Calculated properties

VCl3 (R-3) by vdW-DF2 (remark: doubtful: it includes the strain energy of another functional's geometry) → enthalpy of formation -1.6 eV per atom [experimental value: formation enthalpy = -143 kcal/mol (298 K)]
Ba4Sr3CaBi4 (I-42m) by HSE06 → enthalpy of formation -0.8 eV per atom
InGa3Se4Te2 (Cm) by PET-OMat-S (machine-learned potential) → enthalpy of formation -0.5 eV per atom
TiRuIr2O8 (Imm2) by HSE06 → enthalpy of formation -1.4 eV per atom
In2PSb (P21/m) by r²SCAN → enthalpy of formation 0.1 eV per atom
Nb6WRh (I4/mmm) by r²SCAN → enthalpy of formation -0.1 eV per atom
Mn2FeB2 (P4/mbm) by r²SCAN (remark: doubtful) → enthalpy of formation -0.4 eV per atom
Ba3SrZr2S4Te4 (Amm2) by HSE06 → enthalpy of formation -1.9 eV per atom
TbAu2Si2 (I4/mmm) by r²SCAN (remark: doubtful: it includes the strain energy of another functional's geometry) → enthalpy of formation -0.6 eV per atom
Fe2Co3Ni2 (C2/m) by TM (remark: doubtful: it includes the strain energy of another functional's geometry) → enthalpy of formation 0.0 eV per atom
CaNiSb2 (P4/nmm) by SevenNet-0 (machine-learned potential) → enthalpy of formation -0.6 eV per atom
Co2PdPtNi8 (C2/m) by PBEsol → enthalpy of formation 0.0 eV per atom